First-principles data

Task: estimate the PBEsol on r2SCAN geometries result for Ga dissolved in Al (space group Fm-3m, #225) (remark: the same calculation in r2SCAN missed its lab check on differences between solutes).
Answer: equilibrium vacancy-mechanism diffusion activation energy Q, measured from its lowest-energy site 1.26 eV